First-principles data

Crystal, Symmetry, Functional, Remark, Formation energy [eV/atom]
Zn2BaSiGe, Imm2, MS2, -, -0.24
BeCd2MgS4, Pm, r²SCAN, -, -1.06
ordered HfSi0.5Ge0.5, Pmn21, PET-OMat-S (machine-learned potential), -, -0.70
Ca6SeTe2S3, C2, HSE06, -, -2.09
Cs2KP, Fm-3m, PBEsol+D3, -, -0.16
SnSr6GeNF, F-43m, HSE06, -, -1.15
In2SrSe4, I422, MACE-MPA-0 (machine-learned potential), -, -0.97
BiCa4TeSBr, I-4m2, r²SCAN, -, -1.83
Ni10PdMn, C2/m, HSE06, doubtful: the cell isn't fully relaxed, -0.21
Al3PAsSb, Cm, LDA, -, -0.39
SnAl2PbO6, Amm2, BLYP, -, -2.08
Sn3Ge11, R3m, r²SCAN, -, 0.05